formula  space group  system  method  remark  result
Al2C2Nb3W  P3m1  -  r²SCAN+rVV10  -  DOS near EF (about ±0.4 eV) 0.356 states/eV per atom
B3Ru2  P6_3/mmc  -  MS-B86bl  -  DOS near EF (about ±0.4 eV) 0.200 states/eV per atom
β-cadmium oxalate  -  phosphorus substitutional on carbon (P_C), 1 in 8  WC  doubtful: it includes the strain energy of another functional's geometry  substitution energy E_sub 0.0 eV
AlNSiTi  P6_3mc  (11-20) face, 7.1 Å film  r²SCAN  doubtful: the cells may differ in a second way, such as a distortion that only some of them made, so their differences needn't come from the stated change  DOS near EF (about ±0.2 eV) 0.406 states/eV per atom
GeLa4Si3Zn4  Imm2  -  PET-OMAD-S (machine-learned potential)  -  cell volume per atom 22 Å³/atom
CdNa2O4Ti  I-4  phosphorus substitutional on oxygen (P_O), 1 in 16  r²SCAN+D3(BJ)-ATM  -  net spin magnetization integrated over the cell 1 μB; maximum spin magnetic moment on a single atom 0.486 μB
Hf2Se5Te3Ti2  Pm  2D form, 1 layer  r²SCAN  -  work function φ 5.1 eV
NiWO4 (nickel(II) tungstate)  P2_1/c  (010) face, 9.3 Å film  vdW-DF-cx  -  magnetization M 0.3 μB/atom